Calculated properties

## MgZnSe2 (P-4m2), interstitial Ar, an ordered alloy
DD-RSH-CAM results
nearest-neighbour distance d_NN of Ar (neighbour: Zn), charge +2: 2.73 Å
nearest-neighbour distance d_NN of Ar (neighbour: Mg), charge 0: 2.52 Å